| crystal | symmetry | case | method | remark | result |
|---|---|---|---|---|---|
| Sc2CF2 | P-3m1 | hydrogen at an interstitial site (H_{i}) | r2SCAN+rVV10 with HSE06 band edges | further charges may be stable | (+/-) level relative to the valence band maximum 1.50 eV; (+/-) level's depth below the conduction band minimum 0.35 eV |
| α-LaS2(001) | - | LaS-terminated, with S beneath, from the bulk band edges | HSE06 | - | ionisation energy 4.7 eV |
| α-Sn | Fd-3m | interstitial tin diffusion, path: the easiest | r2SCAN on a learned potential's paths | - | E_mig 0.43 eV |
| HfO2 | Pca2_1 | magnesium–silicon complex (MgHf–SiHf) | PBE0 | the host may rearrange around Mg_Hf–Si_Hf(0) | (0/2-) level relative to the valence band maximum 2.18 eV |